First-principles data

We ran r2SCAN on SrMoO2N (space group Pmma) and found that its density is 6.08 g/cm³, its energy above competing phases is -52 meV/atom, its cohesive energy is 5.72 eV/atom and its states at Fermi level is 0.24 per eV per atom.

We ran r2SCAN on Dy5S7 (space group C2/m) (remark: 4f levels left out) and found that its calculated band gap is 0.0 eV.

When LiSmHoAl (space group F-43m) is calculated with PBEsol, fully quasi-harmonic, the mean linear thermal expansion at 300 K in the full quasi-harmonic approximation by PBEsol is 11.7 10⁻⁶/K.

We ran r2SCAN+rVV10 on Ba2(NO3)(OH)3 (space group P-62m) (remark: without LO-TO splitting) and found that its highest zone-center phonon frequency is 3765 cm-1.

We ran HSE06+D3 on CsGe2Br5 (space group P21/m) and found that its calculated band gap is 2.7 eV.

We ran r2SCAN+rVV10 on Ba2Zn (space group I4/mmm) and found that its volume is 42 Å³/atom.

We ran HSE06 on SrPb3Ti4O12 (space group I4mm) and found that its energy above competing phases is 4 meV/atom.

When Ca2Tl5N (space group P-3m1) is calculated with PET-MAD, harmonic, on a structure that the potential relaxed and DFT didn't, the lowest optical phonon at Γ (negative if imaginary) by a learned potential is -3 cm⁻¹, the highest phonon at Γ without the LO shift by a learned potential is 423 cm⁻¹, the lowest phonon among the waves that double the cell (negative if imaginary) by a learned potential is -9 cm⁻¹, the most imaginary phonon (negative, or 0 if there is none) by a learned potential is -9 cm⁻¹ and the top of the phonon spectrum by a learned potential is 476 cm⁻¹.

We ran HSE06 on ThPN3 (space group Pm-3m) and found that its volume is 10 Å³/atom.

When HTT lanthanum copper oxide is calculated with r2SCAN+rVV10, the net magnetic moment is 0.0 μB/atom.

We ran r2SCAN on Bi2ScInO6 (space group R3) and found that its net magnetic moment is 0.0 μB/atom.

When Na3BaSrN (space group R3m) is calculated with r2SCAN, the resistivity at 300 K of a square wire 8 nm wide in r2SCAN is 19.7 μΩ cm.